According to r2SCAN+rVV10, monoclinic Ga₂CdCl₈ (space group C2/m, #12) has a rms displacement at 298 K (Cd, a) of 0.159 Å, a rms displacement at 298 K (Cd, b) of 0.222 Å, a rms displacement at 298 K (Cd, c) of 0.146 Å, a rms displacement at 298 K (Ga, a) of 0.155 Å, a rms displacement at 298 K (Ga, b) of 0.182 Å and a rms displacement at 298 K (Ga, c) of 0.143 Å.
At the r²SCAN level, orthorhombic CaLaO₄B (space group Pnma, #62) shows a rms displacement at 298 K (Ca, a) of 0.090 Å, a rms displacement at 298 K (Ca, b) of 0.096 Å, a rms displacement at 298 K (Ca, c) of 0.087 Å, a rms displacement at 298 K (La, a) of 0.073 Å, a rms displacement at 298 K (La, b) of 0.068 Å and a rms displacement at 298 K (La, c) of 0.081 Å.
According to r²SCAN, hexagonal Al₂Cs₃F₉ (space group P6₃/mmc, #194) has a rms displacement at 298 K (Cs, c) of 0.157 Å, a rms displacement at 298 K (Cs, perpendicular to c) of 0.136 Å, a rms displacement at 298 K (Al, c) of 0.115 Å, a rms displacement at 298 K (Al, perpendicular to c) of 0.116 Å, a rms displacement at 298 K (F, c) of 0.135 Å and a rms displacement at 298 K (F, perpendicular to c) of 0.141 Å.
At the r2SCAN+U level, hexagonal Ba₂FeNbO₆ (barium iron niobate) (space group P6₃/mmc, #194) shows a rms displacement at 298 K (Ba, c) of 0.082 Å, a rms displacement at 298 K (Ba, perpendicular to c) of 0.078 Å, a rms displacement at 298 K (Fe, c) of 0.063 Å, a rms displacement at 298 K (Fe, perpendicular to c) of 0.072 Å, a rms displacement at 298 K (Nb, c) of 0.055 Å and a rms displacement at 298 K (Nb, perpendicular to c) of 0.057 Å.
At the r²SCAN level, orthorhombic VNbP (space group Pnma, #62) shows a rms displacement at 298 K (P, a) of 0.061 Å, a rms displacement at 298 K (P, b) of 0.057 Å and a rms displacement at 298 K (P, c) of 0.065 Å.
According to r²SCAN, orthorhombic AlCo₂La₂C (space group Immm, #71) has a rms displacement at 298 K (La, a) of 0.092 Å, a rms displacement at 298 K (La, b) of 0.100 Å, a rms displacement at 298 K (La, c) of 0.095 Å, a rms displacement at 298 K (Co, a) of 0.084 Å, a rms displacement at 298 K (Co, b) of 0.081 Å and a rms displacement at 298 K (Co, c) of 0.113 Å.
At the r²SCAN level, MnGa2Se4 (space group I-4) shows a rms displacement at 298 K (Mn, c) of 0.127 Å, a rms displacement at 298 K (Mn, perpendicular to c) of 0.113 Å, a rms displacement at 298 K (Ga, c) of 0.102 Å, a rms displacement at 298 K (Ga, perpendicular to c) of 0.108 Å, a rms displacement at 298 K (Se, c) of 0.107 Å and a rms displacement at 298 K (Se, perpendicular to c) of 0.107 Å.
At the r²SCAN level, LiRaYS3 (space group Cmcm) shows a rms displacement at 298 K (Li, a) of 0.109 Å, a rms displacement at 298 K (Li, b) of 0.123 Å, a rms displacement at 298 K (Li, c) of 0.110 Å, a rms displacement at 298 K (Ra, a) of 0.090 Å, a rms displacement at 298 K (Ra, b) of 0.098 Å and a rms displacement at 298 K (Ra, c) of 0.131 Å.
According to r2SCAN+U, orthorhombic DyNiSO₇H₃ (space group Pnma, #62) has a rms displacement at 298 K (O, a) of 0.095 Å, a rms displacement at 298 K (O, b) of 0.104 Å and a rms displacement at 298 K (O, c) of 0.097 Å.
According to r2SCAN+U, orthorhombic DyMnO₃ (dysprosium manganite) (space group Pnma, #62) has a rms displacement at 298 K (O, a) of 0.077 Å, a rms displacement at 298 K (O, b) of 0.075 Å and a rms displacement at 298 K (O, c) of 0.073 Å.
According to r2SCAN+U, inverse spinel nickel gallate (space group Imma, #74) has a rms displacement at 298 K (O, a) of 0.067 Å, a rms displacement at 298 K (O, b) of 0.066 Å and a rms displacement at 298 K (O, c) of 0.065 Å.
According to r²SCAN, double perovskite NdSr₂SbO₆ has a rms displacement at 298 K (Sr, a) of 0.088 Å, a rms displacement at 298 K (Sr, b) of 0.087 Å, a rms displacement at 298 K (Sr, c) of 0.089 Å, a rms displacement at 298 K (Nd, a) of 0.068 Å, a rms displacement at 298 K (Nd, b) of 0.066 Å and a rms displacement at 298 K (Nd, c) of 0.069 Å.
According to r²SCAN, Mo3Te4 (space group R-3) has a rms displacement at 298 K (Mo, c) of 0.086 Å, a rms displacement at 298 K (Mo, perpendicular to c) of 0.094 Å, a rms displacement at 298 K (Te, c) of 0.101 Å and a rms displacement at 298 K (Te, perpendicular to c) of 0.109 Å.
At the r²SCAN level, tetragonal Bi₂ErO₄Cl (space group P4/mmm, #123) shows a rms displacement at 298 K (Er, c) of 0.086 Å, a rms displacement at 298 K (Er, perpendicular to c) of 0.069 Å, a rms displacement at 298 K (Bi, c) of 0.076 Å, a rms displacement at 298 K (Bi, perpendicular to c) of 0.073 Å, a rms displacement at 298 K (O, c) of 0.093 Å and a rms displacement at 298 K (O, perpendicular to c) of 0.078 Å.
At the r2SCAN+U level, monoclinic ScNiZnO₄ (space group C2/c, #15) shows a rms displacement at 298 K (Zn, a) of 0.076 Å, a rms displacement at 298 K (Zn, b) of 0.077 Å, a rms displacement at 298 K (Zn, c) of 0.070 Å, a rms displacement at 298 K (Ni, a) of 0.057 Å, a rms displacement at 298 K (Ni, b) of 0.058 Å and a rms displacement at 298 K (Ni, c) of 0.062 Å.
At the r²SCAN level, Sm3CuSiS7 (space group P63) shows a rms displacement at 298 K (S, c) of 0.088 Å and a rms displacement at 298 K (S, perpendicular to c) of 0.085 Å.
According to r²SCAN, monoclinic MgMo₂O₇ (magnesium dimolybdate) (space group P2₁/c, #14) has a rms displacement at 298 K (Mg, a) of 0.101 Å, a rms displacement at 298 K (Mg, b) of 0.092 Å, a rms displacement at 298 K (Mg, c) of 0.100 Å, a rms displacement at 298 K (Mo, a) of 0.083 Å, a rms displacement at 298 K (Mo, b) of 0.101 Å and a rms displacement at 298 K (Mo, c) of 0.111 Å.
At the r2SCAN+rVV10 level, orthorhombic Ag₃Gd₂CsSe₅ (space group Cmcm, #63) shows a rms displacement at 298 K (Gd, a) of 0.094 Å, a rms displacement at 298 K (Gd, b) of 0.105 Å, a rms displacement at 298 K (Gd, c) of 0.092 Å, a rms displacement at 298 K (Se, a) of 0.103 Å, a rms displacement at 298 K (Se, b) of 0.102 Å and a rms displacement at 298 K (Se, c) of 0.100 Å.
At the r²SCAN level, triclinic Li₃AlMo₂O₁₄As₂ (space group P1̄, #2) shows a rms displacement at 298 K (Mo, a) of 0.069 Å, a rms displacement at 298 K (Mo, b) of 0.067 Å, a rms displacement at 298 K (Mo, c) of 0.066 Å, a rms displacement at 298 K (As, a) of 0.062 Å, a rms displacement at 298 K (As, b) of 0.062 Å and a rms displacement at 298 K (As, c) of 0.070 Å.
According to r²SCAN, monoclinic CdPbSrO₂Br₂ (space group Cm, #8) has a rms displacement at 298 K (Sr, a) of 0.131 Å, a rms displacement at 298 K (Sr, b) of 0.099 Å, a rms displacement at 298 K (Sr, c) of 0.113 Å, a rms displacement at 298 K (Pb, a) of 0.111 Å, a rms displacement at 298 K (Pb, b) of 0.106 Å and a rms displacement at 298 K (Pb, c) of 0.103 Å.
According to r2SCAN+rVV10, tetragonal SnSr₄Te₅ (space group I4, #79) has a rms displacement at 298 K (Sr, c) of 0.113 Å, a rms displacement at 298 K (Sr, perpendicular to c) of 0.114 Å, a rms displacement at 298 K (Sn, c) of 0.133 Å, a rms displacement at 298 K (Sn, perpendicular to c) of 0.139 Å, a rms displacement at 298 K (Te, c) of 0.114 Å and a rms displacement at 298 K (Te, perpendicular to c) of 0.111 Å.
According to r2SCAN+rVV10, monoclinic Rb₂GeS₃ (space group C2/m, #12) has a rms displacement at 298 K (S, a) of 0.172 Å, a rms displacement at 298 K (S, b) of 0.166 Å and a rms displacement at 298 K (S, c) of 0.152 Å.
At the r²SCAN level, monoclinic Sr₃Li₄Ge₂N₆ (space group C2/m, #12) shows a rms displacement at 298 K (Ge, a) of 0.065 Å, a rms displacement at 298 K (Ge, b) of 0.062 Å, a rms displacement at 298 K (Ge, c) of 0.066 Å, a rms displacement at 298 K (N, a) of 0.082 Å, a rms displacement at 298 K (N, b) of 0.090 Å and a rms displacement at 298 K (N, c) of 0.081 Å.
At the r²SCAN level, Tm2O2(CN2) (space group P-3m1) shows a rms displacement at 298 K (N, c) of 0.072 Å and a rms displacement at 298 K (N, perpendicular to c) of 0.107 Å.